compound  symmetry  method  result
MgHgSe$_2$  P-4m2  r²SCAN+rVV10  main component V$_{zz}$ of the EFG tensor at Mg 0.42 ×10²¹ V/m²; η$_Q$(Mg) 0.00; absolute value of eQV_zz/h at the magnesium nucleus 2.01 MHz; maximum magnesium nuclear quadrupole resonance (NQR) frequency 0.604 MHz; main component V$_{zz}$ of the EFG tensor at Se -12.4 ×10²¹ V/m²; η$_Q$(Se) 0.92
TlRhBr$_6$  C2/m  r²SCAN+rVV10  main component V$_{zz}$ of the EFG tensor at Tl -10.1 ×10²¹ V/m²; η$_Q$(Tl) 0.34; main component V$_{zz}$ of the EFG tensor at Rh 5.08 ×10²¹ V/m²; η$_Q$(Rh) 0.23
Zr4Pd2N  Fd-3m  r²SCAN  main component V$_{zz}$ of the EFG tensor at N 0.59 ×10²¹ V/m²; η$_Q$(N) 0.00; absolute value of eQV_zz/h at the nitrogen nucleus 0.291 MHz; maximum nitrogen nuclear quadrupole resonance (NQR) frequency 0.218 MHz
LaY$_2$Ru  Pnma  r²SCAN  main component V$_{zz}$ of the EFG tensor at La 18.3 ×10²¹ V/m²; η$_Q$(La) 0.39; absolute value of eQV_zz/h at the lanthanum nucleus 90.9 MHz; maximum lanthanum nuclear quadrupole resonance (NQR) frequency 19.2 MHz; main component V$_{zz}$ of the EFG tensor at Y -6.18 ×10²¹ V/m²; η$_Q$(Y) 0.65